First-principles data

1. La9AlSn2 (P4/mmm), In-on-Sn substitution (In_Sn), substituted fraction x = 1/4: r²SCAN density of states within about 0.4 eV of the Fermi level 1.145 states/eV per atom
2. RhZnSn (F-43m): r²SCAN density of states within about 0.4 eV of the Fermi level 0.438 states/eV per atom
3. Cr2TiNbN4 (P1): GGA-PBEsol density of states within about 0.4 eV of the Fermi level 0.413 states/eV per atom, largest spin moment on one atom 2.064 μB
4. MgPtIn4 (I4/mcm): HSEsol density of states within about 0.4 eV of the Fermi level 0.330 states/eV per atom
5. Sc9Ga3O2 (P-3m1), Pb-on-Ga substitution (Pb_Ga) (site 2 of 2), substituted fraction x = 1/6: HSE density of states within about 0.4 eV of the Fermi level 0.731 states/eV per atom
6. Co2AlSi2 (P-3m1), Li-on-Al substitution (Li_Al), substituted fraction x = 1/6: HSE density of states within about 0.4 eV of the Fermi level 0.285 states/eV per atom
7. ZrPt6Ag (P4/mmm), neutral vacant Pt site (Va_Pt) (next to 4 Ag and 8 Pt), calculated in a cell of 32 atoms: MS2 density of states within about 0.4 eV of the Fermi level 0.773 states/eV per atom
8. PdPt23Te12 (Cm): HSE density of states within about 0.4 eV of the Fermi level 0.371 states/eV per atom
9. Ti3Ta2C4 (C2/m), Mo substituting for Ta, 1 in 6: r²SCAN density of states within about 0.4 eV of the Fermi level 0.327 states/eV per atom
10. ordered Y4Ge2.5Sn0.5 (I-4), Sb-on-Ge substitution (Sb_Ge) (site 1 of 2), substituted fraction x = 1/10: HSE density of states within about 0.4 eV of the Fermi level 0.474 states/eV per atom
11. Ti2MnRh2CuGa2 (P-4m2), neutral antisite Rh on the Cu sublattice (Rh_Cu), calculated in a cell of 32 atoms: r²SCAN+rVV10 density of states within about 0.4 eV of the Fermi level 0.353 states/eV per atom
12. TiWN2 (P3m1), neutral vacant Ti site (Va_Ti) (site 2 of 2), calculated in a cell of 32 atoms: GGA-PBEsol density of states within about 0.4 eV of the Fermi level 0.504 states/eV per atom